Simulation summary

reaction Ru(Me-amd)* + O* → Ru(CH3NC(CH2)NCH3)* + OH* on Ru(10-11), Me-amd: N,N'-dimethylacetamidinate; rev-vdW-DF2 (remark: the barrier may be too low, as DFT didn't follow the whole path); C-H bond length in the transition state (breaking bond) 1.57 angstrom; length of the forming H-O bond in the transition state 1.11 angstrom; magnitude of the imaginary vibrational wavenumber at the saddle point, slab kept rigid 595 cm^-1; q_ads(TS), net Bader charge -0.99 e; ΔZPE‡ (forward) -0.13 eV
the reaction CH2C(CH2)C(CH2)CH2* → CH2C(CH)C(CH2)CH2* + H* on Al-terminated RuAl(100); rev-vdW-DF2; C-H bond length in the transition state (breaking bond) 1.50 angstrom; magnitude of the imaginary vibrational wavenumber at the saddle point, slab kept rigid 1119 cm^-1; q_ads(TS), net Bader charge -2.52 e; ΔZPE‡ (forward) -0.18 eV
*CHCHCCCH2CHC + *O → *CCHCH2CCCHC + *OH on Ir(111); rev-vdW-DF2 (remark: a much lower path may exist); C-H bond length in the transition state (breaking bond) 1.30 angstrom; length of the forming H-O bond in the transition state 1.32 angstrom; magnitude of the imaginary vibrational wavenumber at the saddle point, slab kept rigid 1415 cm^-1; q_ads(TS), net Bader charge -1.28 e; ΔZPE‡ (forward) -0.15 eV
CH3CCH2N(CH3)CH3(a) → CH3CCHN(CH3)CH3(a) + H(a) on NiAl(110)-Al/Ni; rev-vdW-DF2; C-H bond length in the transition state (breaking bond) 1.50 angstrom; magnitude of the imaginary vibrational wavenumber at the saddle point, slab kept rigid 874 cm^-1; q_ads(TS), net Bader charge -1.10 e; ΔZPE‡ (forward) -0.15 eV
the reaction CH3CHCH* → CH3CCH* + H* on Co(0001); rev-vdW-DF2; C-H bond length in the transition state (breaking bond) 1.25 angstrom; magnitude of the imaginary vibrational wavenumber at the saddle point, slab kept rigid 57 cm^-1; q_ads(TS), net Bader charge -0.62 e; ΔZPE‡ (forward) -0.08 eV
reaction Ti(N(CH3)2)2Cl2* → Ti(CH3NCH2)(N(CH3)2)Cl2* + H* on N/Ti-terminated TiN(100); rev-vdW-DF2 (remark: the barrier may be too low, as DFT didn't follow the whole path); C-H bond length in the transition state (breaking bond) 1.74 angstrom; magnitude of the imaginary vibrational wavenumber at the saddle point, slab kept rigid 353 cm^-1; q_ads(TS), net Bader charge -0.74 e; ΔZPE‡ (forward) -0.18 eV
the reaction HCN* → CN* + H* on Si-terminated NbSi2(10-12); rev-vdW-DF2 (remark: the surface itself rearranges; the barrier may be far too high, as the path may not begin at the reactant's lowest pose); C-H bond length in the transition state (breaking bond) 1.53 angstrom; magnitude of the imaginary vibrational wavenumber at the saddle point, slab kept rigid 513 cm^-1; q_ads(TS), net Bader charge -1.51 e; ΔZPE‡ (forward) -0.18 eV
reaction Mo((CH3)3CN)2(N(CH3)2)2* → Mo((CH3)3CN)2(CH3NCH2)(N(CH3)2)* + H* on Mo(110); rev-vdW-DF2; C-H bond length in the transition state (breaking bond) 1.60 angstrom; magnitude of the imaginary vibrational wavenumber at the saddle point, slab kept rigid 933 cm^-1; q_ads(TS), net Bader charge -1.81 e; ΔZPE‡ (forward) -0.15 eV